Calculated properties

bare Ru(0001), surface Ru atom (bonded to 9 Ru, and to 2 C of the adsorbate; 0.2 Å above the adsorbate-free surface's top heavy atom) beside the adsorbed product of the step Ru(dmbd)(CO)3 → Ru(dmbd)(CO)2* + CO* (dmbd = 2,3-dimethylbutadiene), coverage 0.99 per nm²
functional: r²SCAN ΔSCF on r²SCAN+rVV10 geometries
remark: its lab check passed, but had no case like this; the product may have lower forms
ruthenium 3d5/2 electron binding energy below the Fermi level after calibration against a single experimental peak: 279.74 eV
Ru 3d5/2 BE shift from the substrate signal: -0.26 eV
Ru 3d5/2 BE shift from the substrate line (initial-state part only): -0.32 eV
Ru 3d5/2 core-level shift from the substrate line (final-state part only): 0.06 eV